Simulation summary

Within ωB97M-V//r2SCAN+rVV10, the reaction O-Co(iPr-amd)* + H2O + H2O → O-Co(OH)* + HiPr-amd + H2O (co-reactant's ligand exchange; following O-H* + Co(iPr-amd)2 → O-Co(iPr-amd)* + HiPr-amd; the grafted Co is bonded to one O and one OH of the surface; iPr-amd = N,N'-diisopropylacetamidinato) on α-cristobalite SiO2(101) surface with a single-silanol density of 4.9 nm⁻² (1.63 nm² supercell) (remark: not checked against measurements; the reference surface isn't in its lowest form; the reference surface relaxed to a lower form) is found to have a co-adsorption energy of both molecules before reaction (negative if bound) of -1.32 eV, a reaction energy (from the separated reactants to the separated products) of 1.08 eV, a reaction energy (from the separated reactants to the adsorbed products, before desorption) of -1.36 eV and a desorption energy of both gaseous products of 2.44 eV.

A Ga atom (with a share of the trapped electrons; neighbours O at 1.89, 1.90 and 1.91 Å; nearest metal Zn at 2.59 Å; 1.6 Å from the defect) at an O vacancy with one H 2.5 Å away (charge -1; as H on metal; the missing O was bonded to 1 Ga and 3 Zn; the metals nearest to the vacant site are Ga at 1.6 Å, Zn at 1.6 Å, Zn at 1.7 Å, Zn at 2.5 Å and Ga at 3.2 Å) in a-Ga-Zn-O (cation ratio Ga:Zn = 1:5) was studied in r2SCAN ΔSCF (remark: not checked against measurements; a learned potential made the glass; metals trap two of the electrons, and in HSE06 such forms are almost never as stable as charge +1; without the cell's charged background, about 0.2 eV higher per unit of positive charge), where its core-level Ga 2p binding-energy shift (relative to its element's mean in the defect-free film) equals -0.14 eV.

Al(N(CH3)2)2(Me-amd)/RuAl(110) (Al/Ru-terminated) (Me-amd: N,N'-dimethylacetamidinate) was studied in detailed balance with unit sticking on rev-vdW-DF2 (remark: this method missed its lab check on binding energies), where its log10 of the desorption rate constant in s⁻¹ (200 °C) equals -5.3, its log10 of the desorption rate constant in s⁻¹ (300 °C) equals -0.3 and its log10 of the desorption rate constant in s⁻¹ (400 °C) equals 3.1.

H(i)-Ta(Hf) in ferroelectric orthorhombic hafnium dioxide (charge -2, C1 symmetry, local vibrational mode: the 2nd highest of 3) was studied in r²SCAN, where its share of the mode's kinetic energy (on the defect's H) equals 0.96 and its share of the mode's kinetic energy (on an O 2.13 Å from the defect's H) equals 0.02.

Within harmonic transition-state theory on rev-vdW-DF2, CH3CH2OH* → CH3CHOH* + H* on Ru(0001) precovered with 11.8 F/nm² (supercell area of 1.02 nm²) (remark: this method missed its lab check on clean surfaces' barriers; any barrier to entering the layer is left out) is found to have a log10 of the reaction probability per collision from the gas (300 °C, if the layer doesn't block it) of -6.6.

AlSb:Se (F-43m, [Se] = 1.1×10²¹ cm⁻³, 6.25% of the Sb sublattice) (periodically arranged neutral impurities, cell dimensions from r2SCAN+rVV10 for the undoped crystal, no spin-orbit interaction) was studied in r²SCAN (remark: not checked against measurements), where its Fermi level above the conduction band edge (undoped host with as many electrons in rigid bands) equals 0.271 eV and its density of states at the Fermi level (undoped host with as many electrons in rigid bands) equals 7.4e+21 per eV per cm³.

Ti/Cu(110) (single adatom, 3% biaxial compression) was studied in transition-state theory on r2SCAN+rVV10 (remark: not checked against measurements; the adatom is metastable, as it's lower once it enters or rearranges the surface; the prefactor is assumed, and may be tenfold off), where its rate per path of exchange with a surface atom (25 °C) equals 1.7e+09 s⁻¹, its rate per path of exchange with a surface atom (100 °C) equals 7.3e+09 s⁻¹, its rate per path of exchange with a surface atom (250 °C) equals 4e+10 s⁻¹ and its rate per path of exchange with a surface atom (400 °C) equals 1e+11 s⁻¹.

Within r2SCAN molecular dynamics, the recoil ejection of F from the surface of initially bare cubic TaN(100), then modified (added F: 5.2 per nm²) (kick along the outward normal to the F atom, which has 1 F-Ta bond to the surface and is outermost, 0.77 nm² cell at 0 K, one trajectory after a recoil of 6.21 eV) (remark: the fragment may still share charge with the slab where its flight was stopped) is found to have a gain in potential energy (at 7.09 fs) of 1.45 eV, a gain in potential energy (at 15.59 fs) of 3.10 eV, a gain in potential energy (at 24.29 fs) of 4.04 eV, a gain in potential energy (at 36.88 fs) of 4.61 eV and a gain in potential energy (at 51.23 fs) of 4.87 eV.